1. Sn at the (114)[1-10] Σ9 STGB of fcc Ir, number of solute atoms per unit GB area = 0.8 nm⁻²: RPBE (remark: the same calculation in r2SCAN missed its lab check; a lower structure may exist) minimum segregation energy over all sites, relative to the most stable bulk Ir site (negative if bound) -1.15 eV